First-principles data

compound; space group; system; method; result
Mg2ZnGa; P4/mmm; -; DFT-r2SCAN; "unscreened free-electron (Drude) plasma energy 9.53 eV; minimum unscreened plasma energy over polarizations 9.05 eV; energy of the lowest-lying plasmon 12.58 eV; plasmonic quality factor −ε1/ε2 at 633 nm 3.8; solar absorptance at zero transmittance 14 %; luminous transmittance T_lum for a 10 nm thin film 34 %"
Li2TiF6; P42/mnm; -; DFT-r2SCAN; bulk modulus B0 57 GPa
CaPdSn3; I4mm; -; DFT-r2SCAN; "zz component of the Ca electric-field-gradient tensor in its principal axis system 1.03 ×10²¹ V/m²; asymmetry parameter η of the Ca EFG tensor 0.00; size of the Ca NMR quadrupolar coupling CQ 1.01 MHz; highest zero-field quadrupole resonance frequency of the Ca nuclei 0.217 MHz; zz component of the Pd electric-field-gradient tensor in its principal axis system -3.23 ×10²¹ V/m²; asymmetry parameter η of the Pd EFG tensor 0.00"
Zr2CrPd; P4/mmm; -; DFT-r2SCAN; "volume-normalised absorption cross-section of a small spherical particle in water over 400–700 nm 15 μm²/μm³; volume-normalised absorption cross-section of a small spherical particle in water over 700–1350 nm 4.8 μm²/μm³"
NiRhIrO6; P-31c; -; r²SCAN+U; average volume per atom 10.5 Å^3/atom
LaYCuSi3; Fmmm; -; DFT-r2SCAN; "zz component of the Cu electric-field-gradient tensor in its principal axis system 0.81 ×10²¹ V/m²; asymmetry parameter η of the Cu EFG tensor 0.56; size of the Cu NMR quadrupolar coupling CQ 4.33 MHz; highest zero-field quadrupole resonance frequency of the Cu nuclei 2.27 MHz"
Ba2MgPt2; Immm; -; DFT-r2SCAN; "optical reflectivity R at 450 nm 40 %; optical reflectivity R at 550 nm 41 %; optical reflectivity R at 633 nm 49 %; optical reflectivity R at 650 nm 51 %"
LaNi4Sn2; I4/mcm; -; DFT-r2SCAN; "stiffness matrix element C11 188 GPa; stiffness matrix element C12 90.9 GPa; stiffness matrix element C13 98.3 GPa; stiffness matrix element C33 193 GPa; stiffness matrix element C44 53.7 GPa; stiffness matrix element C66 12.7 GPa"
Ra4TeSe3; Pmmm; -; r²SCAN+rVV10; "electron mass parallel to the b-axis 0.41 m_0; electron m* (∥ a) 0.45 m_0; me* along c 0.45 m_0"
KCu2TiCl8; P-1; -; r²SCAN+U+rVV10 shifted to the HSE06 gap; "theoretical optical absorption onset relative to Eg 0.12 eV; optical absorption edge at 10 μm⁻¹ (direct transitions only) 0.95 eV; coefficient of direct absorption for 589 nm light 6.1 per μm; ideal PCE at 0.5 μm absorber thickness (direct transitions only) 23.0 %"
BiCuS3; Pnma; -; DFT-r2SCAN; electron effective mass m* 0.31 m_0
C12H13Cl3N4O; P-1; -; r²SCAN+rVV10; ΔHf -0.09 eV/atom
La2Ir4SnGe3; P-4m2; -; DFT-r2SCAN; ΔHf -0.81 eV/atom
Na2MnSe2S; C2/m; -; DFT-r2SCAN; "closest Mn–S contact distance 2.39 angstrom; closest Mn–Se contact distance 2.52 angstrom; closest Na–S contact distance 2.75 angstrom; closest Na–Se contact distance 2.84 angstrom"
CoRuO4; P2_1/c; -; r²SCAN+U; "electron effective mass at 11° from the a axis 3.4 m_0; electron mass parallel to the b-axis 7.2 m_0; electron effective mass me* at 11° from the (001) normal 11 m_0"
BiIn2SbO8; Cmmm; 121Sb Mössbauer spectrum; DFT-r2SCAN; "antimony isomer shift referenced to InSb 7.99 mm/s; Sb quadrupole coupling constant -4.43 mm/s; zz component of the Sb electric-field-gradient tensor in its principal axis system 10.1 ×10²¹ V/m²; asymmetry parameter η of the Sb EFG tensor 0.95"
Sc6Sn2CO; Fm-3m; -; DFT-r2SCAN; "optical reflectivity R at 450 nm 37 %; optical reflectivity R at 550 nm 34 %; optical reflectivity R at 633 nm 34 %; optical reflectivity R at 650 nm 39 %"
Y4AsPSe2; P2/m; -; DFT-r2SCAN; "mean Y Bader volume 15.7 Å3; mean As Bader volume 32.6 Å3; mean P Bader volume 31.1 Å3; mean Se Bader volume 32.4 Å3"
Cu2Au5Zn2; C2/m; -; DFT-r2SCAN; "absorptive part of the interband relative permittivity at 0.5 eV 89; absorptive part of the interband relative permittivity at 0.75 eV 73; absorptive part of the interband relative permittivity at 1 eV 46; absorptive part of the interband relative permittivity at 1.25 eV 24; absorptive part of the interband relative permittivity at 1.5 eV 17; absorptive part of the interband relative permittivity at 2 eV 8.2"
Cu4AuSi; Imma; -; DFT-r2SCAN; "mean Cu Bader volume 11.3 Å3; mean Au Bader volume 18.4 Å3; mean Si Bader volume 13.1 Å3"
ScNb(PO4)2(SO4); Cc; -; DFT-r2SCAN; electron effective mass m* 4.80 m_0
Ca3La2Rh2; C2/m; -; DFT-r2SCAN; worst-axis resistivity scaling figure of merit ρ0 × λ 45.5 ×10⁻¹⁶ Ω m²
La2Mg6Ag; C2/m; -; DFT-r2SCAN; "real part of the dielectric function at 633 nm -9.6; optical dielectric constant (imaginary part, 633 nm) 20"
C3H2N2O3; P2_1/c; -; r²SCAN+rVV10; theoretical Eg^dir 3.26 eV